hexagonal InN (P63mc) in which C substitutes for 2.78% of the In (dopant concentration 8.9×10²⁰ cm⁻³), neutral dopant superlattice, lattice fixed at the undoped r2SCAN value, Cs site, without SOC by TASK on r²SCAN geometries (remark: not checked against measurements) => number of conduction electrons per impurity atom 1